Computed values

Task: estimate the hybrid DFT (HSE06) result for DyFeSi (P4/nmm).
Answer: density of states within about 0.4 eV of the Fermi level 0.990 states/eV per atom, spin polarisation near the Fermi level -75.95 % and largest spin moment on one atom 4.748 μB

Task: estimate the TM result for Ag incorporated on the W sublattice in monoclinic WP₂ (16.7% Ag substitution).
Answer: density of states within about 0.4 eV of the Fermi level 0.351 states/eV per atom

Task: estimate the rVV10 result for a neutral Cl vacancy in Ag2RhCl6 (R-3) (36-atom cell).
Answer: density of states within about 0.4 eV of the Fermi level 0.767 states/eV per atom

Task: estimate the DFT-PBEsol result for a neutral C vacancy (site 2 of 4) in Ta6WC7 (P-1) (42-atom cell) (remark: doubtful: it relaxed to a cell whose proportions differ from the given one's by over 8%).
Answer: density of states within about 0.4 eV of the Fermi level 0.345 states/eV per atom

Task: estimate the r2SCAN+SOC result for Ge incorporated on the Sn sublattice (6-fold site) in PdNiAu₂Sn₄ (P2/m) (1 out of 16).
Answer: density of states within about 0.4 eV of the Fermi level 0.389 states/eV per atom

Q: What does hybrid DFT (HSE06) give for Pt₂ZnAu (C2/c)?
A: The density of states within about 0.4 eV of the Fermi level is 0.325 states/eV per atom, the shear modulus (Hill average) is 35.58 GPa, the Young's modulus (Hill average) is 100.4 GPa, the highest zone-centre vibration of the computed cell is 177.3 cm⁻¹, the energy of mixing from PtZn and PtAu in the Pmmn structure is -26.74 meV/atom and the Poisson's ratio (Hill average) is 0.411.

Task: estimate the DFT (LDA) result for W incorporated on the Ta sublattice in TaPd (P4/nmm) (1 out of 16).
Answer: density of states within about 0.4 eV of the Fermi level 0.682 states/eV per atom

Q: What does r2SCAN+SOC give for Y₆ZnSe₅ (C2/m)?
A: The density of states within about 0.4 eV of the Fermi level is 0.341 states/eV per atom.

Task: estimate the r2SCAN+SOC result for HfRuSi (Pnma).
Answer: density of states within about 0.4 eV of the Fermi level 0.367 states/eV per atom

Task: estimate the r2SCAN+rVV10 result for a neutral Mg vacancy in MgHfNi₄ (F4̄3m) (24-atom supercell).
Answer: density of states within about 0.4 eV of the Fermi level 0.740 states/eV per atom

Q: What does DFT-PBEsol give for neutral H in an interstitial position in Zr₅Ag (P4/mmm) (24-atom supercell)?
A: The density of states within about 0.4 eV of the Fermi level is 1.011 states/eV per atom.

Q: What does DFT (r2SCAN) give for Sb incorporated on the Ge sublattice in CaAu₂Ge₂ (I4/mmm) (1 out of 10)?
A: The density of states within about 0.4 eV of the Fermi level is 0.283 states/eV per atom.

Q: What does r2SCAN+rVV10+SOC give for P incorporated on the C sublattice (site 3 of 3) in Hf₃Zr₂C₃N₂ (Cm) (1 out of 9)?
A: The density of states within about 0.4 eV of the Fermi level is 0.228 states/eV per atom.

Q: What does r2SCAN+D3(BJ)-ATM+SOC give for Ta incorporated on the Ti sublattice in Ti₂ZnSn (I4/mmm) (1 out of 18)?
A: The density of states within about 0.4 eV of the Fermi level is 0.674 states/eV per atom.

Task: estimate the DFT-PBEsol result for Si incorporated on the Ga sublattice (site 3 of 3) in Sr₂Ir₃AgGa₄ (C222) (1 out of 12).
Answer: density of states within about 0.4 eV of the Fermi level 0.473 states/eV per atom

Task: estimate the BEEF-vdW result for a neutral Hf vacancy in ScHfAl₄ (F4̄3m) (48-atom supercell).
Answer: density of states within about 0.4 eV of the Fermi level 0.450 states/eV per atom